* adsorbate-free W(110), Cl atom (in Cl3W; bonded to W, and to W of the surface) of reacted WCl5 (split into Cl3W (on W) and 2 × Cl (on W)), coverage 0.88 per nm²: r²SCAN+rVV10 (remark: other products may be lower) bond length Cl-W 2.35 Å, bond length Cl-W (to the surface) 2.52 Å, height above the adsorbate-free surface's top heavy atom 2.6 Å
* gaseous tetrachlorooxotungsten (WOCl4), Cl atom (bonded to W; one of 4 alike), isolated molecule: r²SCAN+rVV10 bond length Cl-W 2.29 Å